First-principles data

Formula; Method; Remark; Thermochemical threshold energy at 0 K [eV]
the gas-phase ion-pair formation e⁻ + MoCp2(OMe)2 → MoCp2(OMe)⁺ + OCH3⁻ + e⁻; B2GP-PLYP-D3(BJ)//ωB97X-D3(BJ); not checked against measurements; 6.34